Calculated properties

Ca3AlN3 in #14, n-type conduction
functional: r2SCAN + spin-orbit coupling
Seebeck coefficient at 900 K (doping 1e+18 per cm³): -724 μV/K
Seebeck coefficient at 900 K (doping 1e+19 per cm³): -527 μV/K
Seebeck coefficient at 900 K (doping 1e+20 per cm³): -336 μV/K
Seebeck coefficient at 900 K (doping 1e+21 per cm³): -167 μV/K

Ba2CaTeO6 in #225, hole-type charge carriers
functional: HSE06 + spin-orbit coupling
Seebeck coefficient at 300 K (doping 1e+18 per cm³): 751 μV/K
Seebeck coefficient at 300 K (doping 1e+19 per cm³): 553 μV/K
Seebeck coefficient at 300 K (doping 1e+20 per cm³): 356 μV/K
Seebeck coefficient at 300 K (doping 1e+21 per cm³): 169 μV/K

Hg2CdZnS4 in #121
functional: HSE
electronic permittivity: 6.36
refractive index: 2.52
birefringence: 0.018
reflectance below the gap: 0.187
electronic polarisability: 29.5 Å³ per formula unit

Ag3(AsO4)2 in P21/c, at 300 K
functional: r²SCAN
cubic forces at classical thermal displacements percent of harmonic: 19
four phonon percent of heat carrying phonons scattering: 26
tunnelling percent of conductivity: 23

CuGaI4 in I-4
functional: r2SCAN+rVV10
mean on site force constant (Cu): 50 N/m
mean on site force constant (Ga): 141 N/m
mean on site force constant (I): 75 N/m

BaP2O6 in P212121, at 600 K
functional: r²SCAN
median speed (heat carriers along the best direction): 1.8 km/s
median lifetime (heat carriers along the best direction): 0.67 ps

garnet-type Ca3In2Si3O12
functional: r²SCAN
mean on site force constant (Ca): 131 N/m
mean on site force constant (In): 303 N/m
mean on site force constant (Si): 679 N/m
mean on site force constant (O): 273 N/m

clinopyroxene CaMgGe2O6, at a temperature of 300 K
functional: r²SCAN
median free path (heat carriers): 11 nm
median speed (heat carriers): 3.1 km/s
median lifetime (heat carriers): 3.9 ps